ωB97X-D3(BJ) predicts that the gas-phase ligand exchange CrO₂Cl₂ + (CH₃)₃CNH₂ → CrO₂((CH₃)₃CNH)Cl + HCl has a bond length r(Cr–Cl) (reactant 1, reacting bond) of 2.11 Å, a MBO of the reacting Cr–Cl bond in reactant 1 of 1.05, a Hirshfeld partial charge on the Cr atom of the first reactant of 0.70 e, a second reactant's reacting H–N bond length of 1.02 Å and a MBO of the reacting H–N bond in reactant 2 of 0.99.
ωB97X-D3(BJ) predicts that the gas-phase insertion pathway from CrO₂Cl₂ + SiF₂ to CrO₂(SiClF₂)Cl has a bond length r(Cr–Cl) (reactant 1, reacting bond) of 2.11 Å, a MBO of the reacting Cr–Cl bond in reactant 1 of 1.05 and a Hirshfeld partial charge on the Cr atom of the first reactant of 0.70 e.
ωB97X-D3(BJ) predicts that the ligand-exchange pathway from CrO₂Cl₂ + SiH₂Cl₂ to CrH(O)₂Cl + SiHCl₃ in the gas phase has a bond length r(Cr–Cl) (reactant 1, reacting bond) of 2.11 Å, a MBO of the reacting Cr–Cl bond in reactant 1 of 1.05, a Hirshfeld partial charge on the Cr atom of the first reactant of 0.70 e, a second reactant's reacting Si–H bond length of 1.47 Å, a MBO of the reacting Si–H bond in reactant 2 of 0.94 and a Hirshfeld charge at the Si center of the second reactant of 0.35 e.
ωB97X-D3(BJ) gives the transition state of the gas-phase ligand exchange CrO2Cl2 + SiH3N(CH3)2 → CrO2(N(CH3)2)Cl + SiH3Cl (reaction path with spin multiplicity 1) an interatomic distance R(Cr-Cl) of the cleaving bond of 2.53 Å, a bond order (Mayer) of the Cr–Cl bond undergoing cleavage of 0.50, an interatomic distance R(Si-N) of the cleaving bond of 2.07 Å, a bond order (Mayer) of the Si–N bond undergoing cleavage of 0.51, a d(Cr–N) of the forming bond of 1.96 Å and a Mayer bond order (MBO) of the Cr–N bond being formed of 0.77.